Simulation summary

formula  symmetry  system  theory  remark  result
an isolated pair of neutral K and Br atoms  -  lowest electronic state found, head-on collision, by centre-of-mass energy  scalar-relativistic LDA  not checked against measurements  classical turning point at 1000 eV 0.535 Å; classical turning point at 3000 eV 0.364 Å
Ir self-adatom on fcc Ir(100)  -  extended 175-site supercell, bulk-truncated surface  r²SCAN  not checked against measurements; uses lower magnetic states in which it wasn't relaxed  formation energy E_f, bulk reference 0.71 eV
gas-phase dissociation Mo(NtBu)2(NMe2)2⁻ → Mo(NtBu)(NMe2)2⁻ + NtBu  -  -  ωB97M-V//ωB97X-D3(BJ)  not checked against measurements  reaction energy for dissociation at 0 K 4.58 eV
In-Zn-O in the amorphous phase (In:Zn at. ratio 1:3)  -  In atom (bonded to 6 O; 2.53 Å from the defect) at interstitial H (charge +1; as a hydroxyl; nearest metals Zn at 2.4 Å, Zn at 2.4 Å, Zn at 2.4 Å, In at 2.5 Å and In at 2.7 Å)  r²SCAN  such values missed their lab check, which had only other elements; a learned potential made the glass  ¹¹⁵In NQCC (C_Q) -212 MHz; electric field gradient asymmetry parameter 0.85
rutile TiO2  P42/mnm  Cu on Ti's site, charge -1, spin 1, about D2h symmetry, nucleus: Cu with 6 O at 1.99 Å, part of the defect and with the most spin  HSE06  transition-metal guests' couplings missed their lab check; the orbital term is left out, and may be large  b(⁶³Cu) in A∥ = a + 2b -19.0 MHz
cubic ruthenium aluminide  Pm-3m, cubic  B trapped at a vacancy of Al  PBEsol on rescaled r2SCAN geometries  not checked against measurements; the lone vacancy reconstructs, with one Ru atom moved from its own site to a site of Al  common logarithm of the vacancy content per matrix atom that puts half of the B in B–vacancy complexes at 100 °C -38.1; common logarithm of the vacancy content per matrix atom that puts half of the B in B–vacancy complexes at 400 °C -21.3; common logarithm of the vacancy content per matrix atom that puts half of the B in B–vacancy complexes at 800 °C -13.5
threefold-coordinated Ge atom bonded to two Ge and one O, close to the Al2O3/Ge(001) interface  -  0.3 Å into the Ge from interface 2, the lower (001) face of Ge against Al2O3, total charge 0, reaction: Ge• + HF → Ge-F + H  r2SCAN+rVV10  one path at one site in one model; the released atom ends up bonded, not free; a doubtful saddle; no saddle lies above both ends; not checked against measurements  transition-state energy relative to the isolated neutral dangling bond and gas-phase HF -0.19 eV
amorphous InGaZnO4 of low density (5.53 g/cm³)  -  Zn atom (bonded to 4 O; 2.70 Å from the defect) at interstitial H (charge -1; as a hydroxyl; nearest metals In at 2.5 Å, In at 2.7 Å, Zn at 2.7 Å, In at 2.7 Å and In at 2.9 Å)  r²SCAN  such values missed their lab check; a learned potential made the glass; metals trap two of the electrons, and in HSE06 such forms are almost never as stable as charge +1; includes a lasting rearrangement of the glass  ⁶⁷Zn quadrupolar coupling constant C_Q 22.4 MHz; electric field gradient asymmetry parameter 0.63
gas-phase DEA reaction InBrI + e⁻ → InI⁻ + Br  -  -  ωB97M-V//ωB97X-D3(BJ)  not checked against measurements  thermodynamic threshold (T = 0 K) 0.81 eV
reaction of IrF6 with HCOOH to form Ir(HCOO)F5 and HF in the gas phase  -  -  ωB97X-D3(BJ)  -  activation entropy at 298 K and 1 bar (from separated reactants, quartet path) -120.0 J/(mol K); zero-point contribution to the activation enthalpy (from separated reactants, quartet path) -11.9 kJ/mol
polar orthorhombic (Pca21) ZrO2 with Ca on 3.12% of the cation sites, compensating vacancies on 1.56% of the O sites and uncompensated vacancies on 1.56% of the O sites  -  stress-free, one quasi-random Zr31CaO62 cell, lowest unconstrained path found for polarization reversal in 32 formula units  HSE06 on r2SCAN+rVV10 geometries  -  calculated energy band gap (at the transition state) 2.31 eV
clean Mo(110) surface  -  reaction Ru(tmm)(CO)3 → Ru(tmm)(CO)2* + CO* (Ru(tmm)(CO)3 = tricarbonyl(trimethylenemethane)ruthenium) at a full inhibitor layer of acetylacetone (enol) (bound by Hacac → C5H7O2* + ½ H2; 3.3 per nm²), supercell area of 1.54 nm²  optB88-vdW//r2SCAN+rVV10  not checked against measurements; a higher saddle may lie on the way; an unconfirmed saddle  transition-state energy referenced to the reactants at infinite separation 2.37 eV; activation energy from the adsorbed state 3.02 eV; transition-state energy difference between the inhibited and uninhibited surfaces (inhibited − uninhibited, each at its best site) 6.86 eV
wurtzite Al0.83Sc0.17N with 12.5% La on the cation sublattice  -  fully relaxed Al34Sc8La6N48 supercell, one special quasi-random structure  r2SCAN+rVV10  -  volumetric mass density 3.990 g cm⁻³; effective polar phonon frequency normal to the c axis 527 cm⁻¹; effective polar phonon frequency along c 445 cm⁻¹
gas-phase reaction Co(iPr-dad)2 → Co(CH3CH(CH3)NCHCHNCHCH3)(iPr-dad) + CH3  -  iPr-dad: 1,4-diisopropyl-1,4-diazabutadiene  RPBE//PBE0-D3(BJ)  not checked against measurements  enthalpy change for the reaction at 298 K 178.9 kJ mol⁻¹
amorphous MoO3 with 4.1 OH per nm² (a model of molybdenum's native oxide)  -  inhibitor layer of pyridine (bound by pyridine → C5H4N* + H*), 1.46 nm² cell  HSE06-D3(BJ)//r2SCAN+rVV10  r2SCAN+rVV10 missed its lab check on layers' densities and losses; its electronic state is in doubt; one patch of a glass that a learned potential made; sensitive to the site; some protons have moved; this layer may not form  reaction energy per added molecule from 0 to 0.7 per nm² -2.21 eV; reaction energy per added molecule from 0.7 to 1.4 per nm² -1.64 eV
beta-Si3N4  P63/m  B migration by the interstitial mechanism, path: the lowest for long-range travel along one line, charge -1  r²SCAN  not checked against measurements  activation energy for migration 0.86 eV
a-HfO2 (6.7 OH/nm²)  -  reaction [C6H6N]* + MoCl5 → Cl* + [C6H6N]MoCl4 at a full inhibitor layer of aniline (bound by aniline + OH* → C6H6N* + H2O; 4.2 per nm²), less one molecule per cell,, supercell area 1.19 nm², p_gas = 10 Pa  transition-state theory on r2SCAN+rVV10  not checked against measurements; in the adsorbed product the ligand only bridges to the surface; one patch of a glass that a learned potential made; with estimated vibrations  log10 of the site-normalised net rate (s⁻¹) at 250 °C, parallel reactions not considered 3.7; log10 of the site-normalised net rate (s⁻¹) at 400 °C, parallel reactions not considered 4.0; log10 of the site-normalised net rate (s⁻¹) at 550 °C, parallel reactions not considered 3.4
cubic germanium  Fd-3m, cubic  pure shear stress on the (110) plane in the [001] direction  RPBE  -  Cauchy shear stress at 21% shear strain 8.86 GPa; Cauchy shear stress at 24.5% shear strain 9.36 GPa; Cauchy shear stress at 26.3% shear strain 9.43 GPa; Cauchy shear stress at 28% shear strain 9.38 GPa; Cauchy shear stress at 29.8% shear strain 9.20 GPa; Cauchy shear stress at 31.5% shear strain 8.94 GPa
clean Si(111)-2×2 with adatoms  -  band of the symmetric P-H stretch of PH2 bonded to Si (one mode per cell) at the reacting site after the step PH3(g) → PH2* + H* (at an adatom and the nearest rest atom (bare Si and bare Si)), simulation cell of 1.5 nm²  PBEsol  not checked against measurements; the product may have lower forms  out-of-plane IR intensity per cell 4.5 km/mol
one Sn atom on free-standing graphene with a 21.8° tilt boundary of pentagons and heptagons  -  at the transition state for passing through  r2SCAN+rVV10  -  normal distance to the central plane of the 2D layer 0.02 Å; Bader charge on the Sn atom 1.62 e; nearest-neighbor Sn–C distance 1.95 Å; energy penalty for distorting the sheet 12.11 eV
gas-phase dissociative electron attachment e⁻ + SiH3(CH2SiMe3) → SiH3 + CH2SiMe3⁻  -  -  B2GP-PLYP-D3(BJ)//ωB97X-D3(BJ)  not checked against measurements  thermodynamic threshold (T = 0 K) 2.92 eV
unsupported (011) nanosheet comprising 8 cationic layers of m-ZrO2 (P21/c)  -  H2O uptake: 3 per 38 Å² per face  r2SCAN+rVV10  not checked against measurements; sensitive to the arrangement of H  magnitude of the vacuum-level step across the film 0.00 eV; shift in bulk-based ionization potential from the bare-slab value (averaged over both surfaces) -0.31 eV
α-quartz SiO2(0001) with a geminal silanol density of 9.7 × 10^14 OH/cm²  -  etch step (*O)2SiF(OH) + HF(g) + HF(g) → (*O)SiF2(OH) + *OH + HF(g) (HF breaking the Si-O back bond, with a second HF as the proton's relay), cell area 1.44 nm²  RPBE//r2SCAN+rVV10  not checked against measurements  total adsorption energy of both molecules before reaction, negative if bound -0.66 eV; ΔE (separated reactants → separated products) 0.31 eV; ΔE (separated reactants → separated products, best site) -0.04 eV; reaction energy from the separated reactants to the adsorbed products, before desorption 0.07 eV
gas-phase abstraction Ir(EtCp)(cod) + H → Ir(cyclo[C(CH2CH2)CHCHCHCH])(cod) + H2  -  cod: 1,5-cyclooctadiene  ωB97M-V//ωB97X-D3(BJ)  this method missed its lab check on transition metals' reaction enthalpies  molar reaction enthalpy ΔrH at T = 298 K -7.7 kJ mol⁻¹; molar Gibbs energy change on reaction at 100 °C and a pressure of 1 bar -16.8 kJ mol⁻¹; molar Gibbs energy change on reaction at 200 °C and a pressure of 1 bar -19.7 kJ mol⁻¹; molar Gibbs energy change on reaction at 300 °C and a pressure of 1 bar -22.7 kJ mol⁻¹; molar Gibbs energy change on reaction at 400 °C and a pressure of 1 bar -25.9 kJ mol⁻¹